β-Si3N4(0001) with 6.0 NH2 and 6.0 NH per nm², reaction N-ZrCl3* + NH3 + NH3 → N-ZrCl2(NH2)* + NH3·HCl (co-reactant's ligand exchange; following N-H* + ZrCl4 → N-ZrCl3* + HCl; the grafted Zr is bonded to one N and three NH2 of the surface), 1.50 nm² cell
functional: r2SCAN+rVV10
remark: not checked against measurements
E_coads of both molecules before reaction, negative = bound: -0.92 eV
E_rxn with the gaseous product still adsorbed, relative to the separated reactants: -0.40 eV